DFT results

Task: estimate the PBE+D3(BJ) result for a N-on-S substitution (site 3 of 3) in WTaS3Te (space group P3m1) (doped with 8.33% nitrogen).
Answer: lattice constant a 3.296 Å, lattice constant c 12.37 Å, mean distance from the doped site to its 3 nearest neighbours 2.039 Å and change in volume per atom -0.870 %

Task: estimate the PBEsol result for PbHgNa2Li4 (space group P4/mmm).
Answer: density of states within about 0.4 eV of the Fermi level 0.399 states/eV per atom